Calculated properties

compound, case, theory, remark, "log10 of the rate constant of crossing the barrier in s⁻¹ (from the adsorbed state, 100 °C)", "log10 of the rate constant of crossing the barrier in s⁻¹ (from the adsorbed state, 200 °C)", "log10 of the rate constant of crossing the barrier in s⁻¹ (from the adsorbed state, 300 °C)", "log10 of the rate constant of crossing the barrier in s⁻¹ (from the adsorbed state, 400 °C)"
"alpha-cristobalite SiO₂ (101) surface, single silanol coverage 4.9 /nm²", "reaction O-Ru(C5H5)* + O3 → O-Ru(C5H5O3)* (oxidant's insertion; following O-H* + RuCp2 → O-Ru(C5H5)* + CpH; the grafted Ru is bonded to one O and one OH of the surface), 1.63 nm² surface cell", transition-state theory on RPBE//r²SCAN+rVV10, not checked against measurements; a barrierless path may exist; a spin crossing wasn't calculated; its electronic state is in doubt; one determinant describes ozone poorly; the surface has already gained unpaired spins, 1.9, 4.3, 5.8, 6.9